bixbyite In2O3 (space group Ia-3), C on O's site, charge +3, spin 1/2, about C1 symmetry, nucleus: In with 5 O at 2.11 to 2.18 Å, 3.32 Å from the atom with the most spin / PBEsol on HSE06 geometries (remark: this charge is never the stable one) / ¹¹⁵In nuclear quadrupole coupling constant: 149 MHz / net spin within the atom's Voronoi cell: 0.102 electrons